First-principles data

LaRuC2 (space group Cmcm)
functional: r2SCAN+rVV10
remark: doubtful: it includes the strain energy of another functional's geometry
ΔHf: -0.32 eV per atom

antiperovskite Ti3InN
functional: PET-OMat-S+D3(BJ) (machine-learned potential)
cell volume per atom: 14.3 Å³ per atom

ordered RbTe0.75Se0.25 (space group Pm), under biaxial strain of +3% in the (001) plane
functional: HSE06
calculated minimum direct band gap: 1.905 eV
harmonic mean of the directional hole effective masses: 0.733 m₀
strain energy per atom: 3.628 meV atom⁻¹
⟨σ∥⟩ (tension positive): 0.472 GPa

Sn2BO3Br (space group P321)
functional: r2SCAN
ΔHf: -1.74 eV per atom

MgHgZn2Te4 (space group Ama2)
functional: r2SCAN
harmonic mean of the directional hole effective masses: 0.237 m₀
total energy with respect to the I-42m-ordered phase: 2.522 meV atom⁻¹

Ta4MoRuC2N4 (space group Cm), under biaxial strain of +0.5% in the (001) plane
functional: LAK
D(E) averaged from about 0.4 eV below to about 0.4 eV above EF: 0.399 states/eV per atom

NICl6 (space group P-421m)
functional: M08-SO
calculated minimum direct band gap: 5.490 eV

HfO (space group P-62m)
functional: r2SCAN+SOC
D(E) averaged from about 0.2 eV below to about 0.2 eV above EF: 0.022 states/eV per atom

Cu3AsSeS3 (space group Cm)
functional: r2SCAN
D(E) averaged from about 0.4 eV below to about 0.4 eV above EF: 0.218 states/eV per atom

Fe2Co2Ga (space group R-3m)
functional: PBEsol+DMFT
calculated band-gap energy: 0.00 eV

FeCdGe2As4 (space group I-4)
functional: MACE-MPA-0 (machine-learned potential)
bulk modulus: 52 GPa

Lu5Sb3S (space group P63/mcm)
functional: PBEsol
D(E) averaged from about 0.4 eV below to about 0.4 eV above EF: 0.567 states/eV per atom

Cr4SnS8 (space group F-43m), magnetic configuration: parallel
functional: HSEsol
calculated band-gap energy: 0.00 eV

C6H8B2O4 (space group P-1), under biaxial strain of +1.2% in the (010) plane
functional: rVV10
strain energy per atom: 0.276 meV atom⁻¹
⟨σ∥⟩ (tension positive): 0.387 GPa

simple cubic Si, under biaxial strain of +0.75% in the (001) plane
functional: PBEsol
remark: doubtful: the k-mesh, or the interpolation on it, may be too coarse
calculated density: 2.881 g/cm3
mean NN distance: 2.517 Å
distance from silicon to the closest atom in its first coordination shell: 2.517 Å
relative change in the (001) interplanar spacing: -0.029 %
experimental value: unstrained Si (Fd-3m): density 2.33 g/cm³ (bulk)

XeF2 (space group I4/mmm), under uniaxial strain of +1.5% in the [001] direction
functional: LDA
effective mass of electrons: 1.21 m₀

Ni7Cu2 (space group P-31m), pressurized to 8 GPa
functional: r2SCAN
total magnetic moment per atom: 0.48 μB per atom

Ir5Ni2Si2Ge2 (space group P3m1)
functional: r2SCAN
calculated density: 13.84 g/cm3
mean NN distance: 2.477 Å
lattice parameter a: 4.059 Å
cell length c: 10.76 Å
mean radius of the first coordination shell around the iridium site: 2.693 Å

NpAl2 (space group Fd-3m)
functional: LDA
D(E) averaged from about 0.2 eV below to about 0.2 eV above EF: 1.923 states/eV per atom
spin polarization near the Fermi level: 64.52 %
largest local magnetic moment (spin contribution): 3.534 μ_B
experimental value: ordered moment 1.6 μB (MgCu2 type, for Np)

TiRu3Al5 (space group Imm2), pressurized to 2.5 GPa
functional: r2SCAN
lattice parameter a: 4.168 Å
unit-cell parameter b: 12.16 Å
cell length c: 5.833 Å
calculated density: 5.459 g/cm3
mean NN distance: 2.496 Å
distance from titanium to the closest atom in its first coordination shell: 2.472 Å

TiSnPtTe6 (space group Cm), -3.6% biaxial strain in the (010) plane
functional: PBEsol+DMFT
largest persistent d-electron local moment in the paramagnet: 0.089 μ_B
maximum instantaneous local moment of a d shell: 1.575 μ_B
mass enhancement m*/m: 1.044

Fe2Co5Ni3 (space group P3m1)
functional: PET-OMat-S (machine-learned potential)
ΔHf: 0.01 eV per atom

Cu4Hg2SnGeO8 (space group Amm2)
functional: r2SCAN
remark: doubtful: it includes the strain energy of another functional's geometry
ΔHf: -0.83 eV per atom

Sn6GeSi5 (space group P3m1)
functional: PET-MAD-S 1.6 (machine-learned potential)
lowest optical phonon frequency at Γ (imaginary shown as negative): 27.71 1/cm

W2ReS3Se3 (space group Cm)
functional: LDA
D(E) averaged from about 0.2 eV below to about 0.2 eV above EF: 0.506 states/eV per atom

Ba3SiS4O (space group R3m), at 1 GPa
functional: r2SCAN+SOC
cell volume per atom: 27.4 Å³ per atom

C7H6N4S (space group P-1), pressurized to 0.5 GPa
functional: HSE06+D3(BJ)
calculated band-gap energy: 2.84 eV

face-centered cubic Ru, under biaxial strain of +1% in the (111) plane, other dimensions fixed
functional: rSCAN
calculated band-gap energy: 0.00 eV
experimental value: unstrained Ru (phase not stated): band gap 0 eV (a metal, no gap)

CoPt2Cu3 (space group Pmmm), under biaxial strain of +1.5% in the (001) plane
functional: r2SCAN-L
total magnetic moment per atom: 0.40 μB per atom

W6Si3C2N (space group P2), under biaxial strain of +1% in the (001) plane, other dimensions fixed
functional: HSE06
calculated band-gap energy: 0.00 eV

BaCuSO (space group Pmmm)
functional: AM05
cell volume per atom: 19.9 Å³ per atom

CsRb3Gd4Se8 (space group R-3m)
functional: TASK
largest local magnetic moment (spin contribution): 6.774 μ_B